Computed values

We ran r2SCAN on the W(Ca) defect in MgZn2-type CaCd2 (1 out of 12) and found that its near-Fermi-level density of states (DOS, window half-width ≈ 0.4 eV) is 0.506 states/eV per atom. We ran r2SCAN on the Ag(Ga) defect in D03 Fe3Ga [Fm-3m, cubic] (1 out of 8) and found that its near-Fermi-level density of states (DOS, window half-width ≈ 0.4 eV) is 0.750 states/eV per atom, its degree of spin polarisation around EF is -56.20 %, its cell spin magnetic moment is 62.67 μB and its maximum local spin moment is 2.813 μB. We ran LDA on the Zr(Ti) defect in Ti2Ni3Si4 [P-3m1, trigonal] (1 out of 8) and found that its near-Fermi-level density of states (DOS, window half-width ≈ 0.4 eV) is 0.432 states/eV per atom. When the I(Te) defect (6-fold site) in Nb3Te4 [P6_3/m, hexagonal] (1 out of 16) is calculated with r²SCAN+rVV10+SOC, the near-Fermi-level density of states (DOS, window half-width ≈ 0.4 eV) is 0.393 states/eV per atom. We ran r²SCAN+rVV10 on Co3NiCu4 [Amm2, orthorhombic] and found that its near-Fermi-level density of states (DOS, window half-width ≈ 0.4 eV) is 0.716 states/eV per atom, its degree of spin polarisation around EF is -60.79 % and its maximum local spin moment is 1.960 μB. We ran HSE06 on the Cd(In) defect (6-fold site) in SrIn5 [F-43m, cubic] (1 out of 20) (remark: doubtful) and found that its near-Fermi-level density of states (DOS, window half-width ≈ 0.4 eV) is 0.438 states/eV per atom. When the Li(Zn) defect in antiperovskite Ni3ZnC (1 out of 8) is calculated with HSE06, the near-Fermi-level density of states (DOS, window half-width ≈ 0.4 eV) is 0.425 states/eV per atom. We ran HSE06 on a neutral C interstitial in La2YSb2 [P4/mbm] (30-atom cell) and found that its near-Fermi-level density of states (DOS, window half-width ≈ 0.4 eV) is 0.553 states/eV per atom. We ran LDA on the Sb(V) defect in 1T-VS2 (1 out of 9) and found that its near-Fermi-level density of states (DOS, window half-width ≈ 0.4 eV) is 0.716 states/eV per atom, its cell spin magnetic moment is 0.009 μB and its maximum local spin moment is 0.011 μB. When Mg3Zr2 [R-3m, rhombohedral] is calculated with MS1, the near-Fermi-level density of states (DOS, window half-width ≈ 0.4 eV) is 0.743 states/eV per atom. When the Nb(Ir) defect in rutile-type IrO2 (1 out of 8) is calculated with TM, the near-Fermi-level density of states (DOS, window half-width ≈ 0.4 eV) is 0.416 states/eV per atom. We ran rVV10 on ordered SnPtS1.5Se2.5 [P3m1, trigonal] and found that its near-Fermi-level density of states (DOS, window half-width ≈ 0.4 eV) is 0.176 states/eV per atom. When Pb substituting for In (site 1 of 2) in In3Te4 [R-3m] (1 in 12) is calculated with rVV10, the near-Fermi-level density of states (DOS, window half-width ≈ 0.4 eV) is 0.325 states/eV per atom. We ran N12 on the V(Ru)[0] defect (next to 6 Al and 2 Ti) in TiRu6Al5 [I4/mmm, tetragonal] (24-atom host supercell) (remark: doubtful) and found that its near-Fermi-level density of states (DOS, window half-width ≈ 0.4 eV) is 0.669 states/eV per atom. When Pb substituting for In (site 2 of 2) in Ti12AgIn3 [P4/mmm] (1 in 6) is calculated with SOGGA11, the near-Fermi-level density of states (DOS, window half-width ≈ 0.4 eV) is 1.401 states/eV per atom. When Zr3CrAl2C2 [P3m1, trigonal] is calculated with HSE03, the near-Fermi-level density of states (DOS, window half-width ≈ 0.4 eV) is 0.293 states/eV per atom, the degree of spin polarisation around EF is -7.10 % and the maximum local spin moment is 2.525 μB. We ran SOGGA11 on Pt3Ni2Al3 [P4mm] and found that its near-Fermi-level density of states (DOS, window half-width ≈ 0.4 eV) is 0.525 states/eV per atom. When the V(Cu)[0] defect in Hf2Cu2Ga [P4/mbm, tetragonal] (30-atom host supercell) is calculated with PBEsol, the near-Fermi-level density of states (DOS, window half-width ≈ 0.4 eV) is 0.661 states/eV per atom. When the As(Pd)[0] defect (14-fold site) in Pd3As [P1, triclinic] (32-atom host supercell) is calculated with r2SCAN, the near-Fermi-level density of states (DOS, window half-width ≈ 0.4 eV) is 0.394 states/eV per atom. We ran HSE06 on SrAuSi [P-6m2] (remark: doubtful) and found that its near-Fermi-level density of states (DOS, window half-width ≈ 0.4 eV) is 0.425 states/eV per atom. When the Si(Ga) defect in MnPdNiGa [I-4m2, tetragonal] (doped with 20% silicon) is calculated with PBEsol, the near-Fermi-level density of states (DOS, window half-width ≈ 0.4 eV) is 0.519 states/eV per atom, the degree of spin polarisation around EF is -19.82 %, the cell spin magnetic moment is 20.56 μB and the maximum local spin moment is 3.527 μB. We ran TM on the Ta(Li)[0] defect in Li3BaTa4O12 [Im-3, cubic] (40-atom host supercell) and found that its near-Fermi-level density of states (DOS, window half-width ≈ 0.4 eV) is 0.314 states/eV per atom. When a neutral La vacancy (next to 16 Al) in La2AuAl7 [P4mm] (40-atom cell) is calculated with r2SCAN, the near-Fermi-level density of states (DOS, window half-width ≈ 0.4 eV) is 0.301 states/eV per atom. We ran LDA on CaNi3Si2 [P6/mmm, hexagonal] and found that its near-Fermi-level density of states (DOS, window half-width ≈ 0.4 eV) is 0.565 states/eV per atom.